When GaB$_4$N$_3$P$_2$ (No. 160) (ε$_{biax}$ = +3% in the (0001) plane, all other strains zero) is calculated with PBEsol, the average nearest-neighbor distance is 1.688 Å, the d$_{min}$(Ga–first shell) is 1.915 Å and the d$_{max}$ from Ga to its first coordination shell is 1.915 Å.
When PbGaTa$_6$ (No. 200) (lattice fixed to that of V$_6$GaPb) is calculated with PBE, the average nearest-neighbor distance is 2.497 Å and the Ta-site bond distance averaged over the first neighbor shell is 2.413 Å.
We ran PBEsol on Sb$_2$GaN$_3$ (No. 8) (lattice fixed to that of In$_2$GaN$_3$) and found that its average nearest-neighbor distance is 2.002 Å and its Sb-site bond length averaged over the 4 nearest neighbours is 2.310 Å.
We ran r²SCAN on BeNaCsF$_4$ (No. 173) (remark: doubtful) and found that its average nearest-neighbor distance is 1.859 Å and its unit-cell parameter a is 5.539 Å.
When ZrHfN$_2$ (No. 123) (ε$_{biax}$ = -3% in the (001) plane, all other strains zero) is calculated with PBEsol, the average nearest-neighbor distance is 2.194 Å, the d$_{min}$(Hf–first shell) is 2.194 Å and the d$_{max}$ from Hf to its first coordination shell is 2.260 Å.
When VReS4 (P-6m2) (on the lattice of MoReS4) is calculated with rev-vdW-DF2, the average nearest-neighbor distance is 2.377 Å and the V-site bond length averaged over the 6 nearest neighbours is 2.352 Å.
We ran LDA on LiInO (No. 123) (ε$_{biax}$ = +1.6% in the (110) plane, all other strains zero) and found that its average nearest-neighbor distance is 2.131 Å, its d$_{min}$(Li–first shell) is 2.072 Å and its d$_{max}$ from Li to its first coordination shell is 2.106 Å.
When In$_5$Ag$_4$Au$_3$ (No. 8) (ε$_{biax}$ = -2.25% in the (010) plane, all other strains zero) is calculated with r²SCAN, the average nearest-neighbor distance is 2.772 Å, the d$_{min}$(Au–first shell) is 2.692 Å and the d$_{max}$ from Au to its first coordination shell is 3.003 Å.
We ran PBEsol on RuNiGe2 (P21) (-2.4% biaxial strain in the (010) plane, other dimensions held) and found that its average nearest-neighbor distance is 2.390 Å, its d$_{min}$(Ru–first shell) is 2.398 Å and its d$_{max}$ from Ru to its first coordination shell is 2.964 Å.
When RhBaSrO$_4$ (No. 107) (lattice fixed to that of SrPbRhO$_4$) is calculated with PBEsol, the average nearest-neighbor distance is 2.106 Å and the Ba-site bond length averaged over the 9 nearest neighbours is 2.722 Å.
When tantalum diboride (No. 191) (lattice fixed to that of VB$_2$) is calculated with PBE, the average nearest-neighbor distance is 1.920 Å and the Ta-site bond length averaged over the 12 nearest neighbours is 2.299 Å.
When PtIrSi$_2$ (No. 31) (+1% uniaxial deformation along [100], cell otherwise fixed) is calculated with r²SCAN, the average nearest-neighbor distance is 2.403 Å, the d$_{min}$(Pt–first shell) is 2.402 Å and the d$_{max}$ from Pt to its first coordination shell is 3.023 Å.